Simulation summary

DFT (r2SCAN) run on trigonal Hf4Bi2SbAs [P-3m1] finished: electrons per atom (filled shells, As 4p) = 3.7, band centre from the Fermi level (filled shells, As 4p) = -4.46 eV
DFT (r2SCAN) run on tetragonal CaFe4Al8 [I4/mmm] finished: electrons per atom (filled shells, Fe 3d) = 6.9, band centre from the Fermi level (filled shells, Fe 3d) = -2.36 eV, electrons per atom (filled shells, Al 3p) = 2.4, band centre from the Fermi level (filled shells, Al 3p) = -3.71 eV